DFT results

Within AM05, Cs2HgS2 (No. 12) (remark: doubtful: it includes the strain energy of another functional's geometry) is found to have a formation energy from the elements of -0.95 eV atom⁻¹. Within BEEF-vdW, In6AlSb7 (No. 160) is found to have a formation energy from the elements of -0.10 eV atom⁻¹. V2Cr2C3 (No. 12) (+1% equibiaxial strain in (001)) was studied in DFT-r2SCAN, where its electronic DOS in a window of about ±0.2 eV centered on the Fermi energy equals 0.656 states/eV per atom, its strain energy Es equals 3.011 meV per atom and its average in-plane stress (tensile positive) equals 4.968 GPa. YScN2 (C2) was studied in MACE-MPA-0+D3(BJ) (machine-learned potential) (remark: without LO-TO splitting), where its top zone-centre optical mode equals 627 1/cm. V8FeCoZn2 (No. 139) was studied in DFT-PBEsol, where its electronic DOS in a window of about ±0.4 eV centered on the Fermi energy equals 1.238 states/eV per atom, its spin polarization near the Fermi level equals 7.82 %, its C11 equals 269.5 GPa, its C12 equals 158.5 GPa, its C13 equals 155.4 GPa and its C33 equals 236.9 GPa. Within r²SCAN+SOC, SrAu4Bi4 (No. 87) (remark: doubtful: it includes the strain energy of another functional's geometry) is found to have a formation energy from the elements of -0.23 eV atom⁻¹. Within DFT-HSE06, K4Ta3NbO12 (No. 229) is found to have a length of lattice vector a of 7.972 angstrom, a ρ of 6.451 g cm⁻³ and an average nearest-neighbor distance ⟨dNN⟩ of 2.157 angstrom. MnFe8Pt2Pd (No. 38) was studied in DFT-r2SCAN (remark: not the ground state; doubtful: the cells may differ in a second way, such as a distortion that only some of them made, so their differences needn't come from the stated change), where its electronic DOS in a window of about ±0.4 eV centered on the Fermi energy equals 0.726 states/eV per atom. Within WC, Pd2PtAuZn (Cmcm) is found to have an electronic DOS in a window of about ±0.2 eV centered on the Fermi energy of 0.645 states/eV per atom. Within DFT-r2SCAN, Sc3As2Bi (No. 194) is found to have an electronic DOS in a window of about ±0.4 eV centered on the Fermi energy of 0.289 states/eV per atom. Ca6Cd2N (No. 225) (-0.5% equibiaxial strain in (111)) was studied in DFT-r2SCAN, where its electronic DOS in a window of about ±0.2 eV centered on the Fermi energy equals 0.721 states/eV per atom, its strain energy Es equals 0.331 meV per atom and its average in-plane stress (tensile positive) equals -0.373 GPa. Ca2Y4Au4ZnAgIn6 (No. 44) was studied in r²SCAN+rVV10, where its electronic DOS in a window of about ±0.4 eV centered on the Fermi energy equals 0.347 states/eV per atom. Within PET-MAD-S 1.6 (machine-learned potential), LaPdAuSn2 (No. 129) is found to have a volume of 23.4 Å³ per atom. Within DFT-PBEsol, Y2BiO2 (No. 139) is found to have an electronic DOS in a window of about ±0.2 eV centered on the Fermi energy of 0.120 states/eV per atom, an arithmetic mean of the Voigt and Reuss shear moduli of 37.91 GPa, a Hill Young's modulus EH of 97.42 GPa, a C11 of 148.7 GPa, a C12 of 66.53 GPa and a C13 of 36.82 GPa. Within rev-vdW-DF2, Zr2SnSe6 (No. 12) (remark: doubtful: the gap is so narrow that the bands may be inverted) is found to have an orientationally averaged effective hole mass (harmonic average) of 0.340 m_e. h-ditungsten trinitride (uniaxial strain ∥ [0001]: +3.6%) was studied in rVV10, where its theoretical electronic band gap equals 0.00 eV.